Computed values

Q: What does rev-vdW-DF2 give for Hf(NH3)F2 on Hf/N-terminated HfN(100) (remark: this method missed its lab check; some starts fell apart, so it may be short-lived)?
A: The formation energy w.r.t. Hf(s) + HF(g) + NH3(g) + H2(g) is -5.29 eV.

Task: estimate the HSE06 result for Ni on Si's site near the interface of pseudomorphic Si0.75Ge0.25 on Si(001) (1.9 Å into the Si from interface 1, at a site bonded to 4 Si, Fermi level at the VBM of Si0.75Ge0.25, against fcc Ni and Si) (remark: one site in one model; a hybrid's energy for a metal is a doubtful reference; not checked against measurements).
Answer: ΔHf (q = +2) 2.42 eV, ΔHf (q = +1) 2.08 eV, ΔHf (q = 0) 1.91 eV, ΔHf (q = -1) 2.30 eV and ΔHf (q = -2) 3.06 eV

Q: What does optB88-vdW//rev-vdW-DF2 give for atomic N adsorbed on Rh(111) precovered with 3.0 PF3 per nm² (1.01 nm² cell) (remark: the same calculation in rev-vdW-DF2 missed its lab check on clean surfaces)?
A: The formation energy with NH3(g) and H2(g) as reference states is 0.41 eV and the ΔΔE_ads vs. clean surface (positive = weaker binding) is 0.05 eV.

Task: estimate the rev-vdW-DF2 result for HCO adsorbed on the Ru(10-15) surface with 1.8 preadsorbed EtCp ligands per nm² (surface cell area 1.69 nm²) (remark: this method missed its lab check on clean surfaces).
Answer: formation energy w.r.t. CH4(g) + H2O(g) + H2(g) 0.81 eV

Task: estimate the HISS result for O_i near the interfaces of Hf0.5Zr0.5O2 with a SiO2 interlayer on Si(001) (0.6 Å into the Si from interface 1, the upper (001) face of Si against SiO2, bonded to 2 Si at charge 0, Fermi level at the VBM of Si, against O2 molecules) (remark: one site in one model; the defect moves or rebonds away from this site; not converged with the cell's size; not checked against measurements).
Answer: ΔHf (q = 0) -4.80 eV

Q: What does HSE06 (relaxed in HSE06) give for Cl on O's site in amorphous Ga-Zn oxide (Ga:Zn = 1:1) (at an O site originally bonded to Ga at 1.86 Å, Ga at 1.87 Å, Zn at 1.93 Å, Fermi level at the conduction band minimum, against ½Cl2 and ½O2) (remark: a learned potential made the glass; not checked against measurements; one site in one model; the ion has left its site, so it's more like an interstitial near a neutral vacancy)?
A: The charged-state formation energy (q = -1) is 2.45 eV.

Task: estimate the RPBE//rev-vdW-DF2 result for CH2 on Si-terminated NiSi2(111) with 5.2 preadsorbed CH3 per nm² (surface cell area 1.15 nm²) (remark: the same calculation in rev-vdW-DF2 missed its lab check on clean surfaces).
Answer: formation energy with CH4(g) and H2(g) as reference states 1.68 eV and ΔΔE_ads vs. clean surface (positive = weaker binding) 0.23 eV

Q: What does RPBE//rev-vdW-DF2 give for SiH2CH3 adsorbed on Ru/Si-terminated CsCl-type RuSi(110) precovered with 8.2 CH3 per nm² (surface cell area 0.97 nm²) (remark: the same calculation in rev-vdW-DF2 missed its lab check on clean surfaces; the surface itself rearranges; the layer rearranges into a higher form than its reference, and a lower one may exist)?
A: The formation energy w.r.t. CH4(g) + SiH4(g) + H2(g) is 1.25 eV and the ΔΔE_ads vs. clean surface (positive = weaker binding) is 1.68 eV.

Task: estimate the r2SCAN result for In_Hf near the a-HfO2/a-InGa3Zn2O8 interface (0.6 Å into amorphous HfO2 from interface 2, site bonded to 6 O, EF at the VBM of amorphous InGa3Zn2O8, vs tetragonal In and hcp Hf) (remark: one site in one model; not checked against measurements).
Answer: ΔHf (q = 0) 7.22 eV and ΔHf (q = -1) 7.49 eV

Q: What does HSE06 give for interstitial Si near the interface of HfO2/SiO2 on Si(001) (2.2 Å into the amorphous SiO2 from interface 2, the first interface of SiO2 with HfO2, bonded to 4 O at charge +2, bonded to 2 O at charge 0, Fermi level at the VBM of Si, against Si) (remark: one site in one model; its depth differs with its charge; not checked against measurements)?
A: The ΔHf (q = +1) is 1.95 eV.

Q: What does HSE06+D3(BJ) give for an O vacancy near the interface of amorphous HfO2 on monolayer WS2 (5.1 Å into the amorphous HfO2 from interface 2, at a site bonded to 3 Hf, Fermi level at the VBM of monolayer WS2, against O2 molecules) (remark: one site in one model; the defect moves or rebonds away from this site; not converged with the cell's size; a lower structure may be missing; not checked against measurements)?
A: The ΔHf (q = +2) is -0.71 eV.

Task: estimate the DD-PBE0 result for a single F-for-O substitution in amorphous-phase InGaZnO4 (O position with an original first shell of Ga at 1.86 Å, Zn at 1.97 Å and In at 2.21 Å, EC − EF = 0, w.r.t. ½F2 and ½O2) (remark: a learned potential made the glass; not checked against measurements; one site in one model; includes a lasting rearrangement of the glass).
Answer: charged-state formation energy (q = +1) -0.36 eV